F6 Ra2 Zn1 in P-3m1 by HSE06 → energy of formation -3.45 eV/atom
Cd5 Hg1 S4 Te2 in P1 by HLE16 (remark: doubtful) → hole mass (harmonic mean over directions) 0.465 m_e
Pb6 S5 in C2/m, -1% equibiaxial strain in (001) by mBEEF → density of states within about 0.4 eV of the Fermi level 0.139 states/eV per atom
Ga1 In5 S3 Se3 in P3m1, +1.5% equibiaxial strain in (0001) by r2SCAN+D3(BJ) → volume 27.6 Å³/atom
Ca1 O4 Zn3 in P-43m by PET-OMAD-S (machine-learned potential) → bulk modulus 122 GPa
Al1 As4 B1 Ga1 In1 in Pm by PBEsol → lowest optical phonon at the zone centre (negative if imaginary) 51.67 cm⁻¹
Ge1 Pb2 Sn1 in P3m1 by AM05 → volume 35.2 Å³/atom
Ga5 In1 N1 P1 Sb4 in Pmm2 by r²SCAN (remark: without LO-TO splitting) → top optical phonon 578 cm-1